Formula	Space group	System	Functional	Remark	Defect formation enthalpy ΔHf [eV]
RhPt₃Al₄	R3, No. 146	neutral antisite rhodium on the platinum sublattice, supercell size: 32 atoms, reference: pure elements	HSE06 hybrid DFT	doubtful: it includes the strain energy of another functional's geometry	0.19
MgZr₃N	Cmcm, No. 63	neutral antisite zirconium on the magnesium sublattice, supercell size: 30 atoms, reference: pure elements	HSE06 hybrid DFT	doubtful: it includes the strain energy of another functional's geometry	0.30
Mg₄La₂IrCu	Amm2, No. 38	neutral iridium self-interstitial, supercell size: 24 atoms, reference: pure elements	DFT (PBEsol)	-	-0.22
Ga₄Al₃AsSb₆	P1, No. 1	neutral gallium vacancy defect (site 3 of 4), supercell size: 42 atoms, reference: pure elements	AM05	doubtful: it includes the strain energy of another functional's geometry	2.27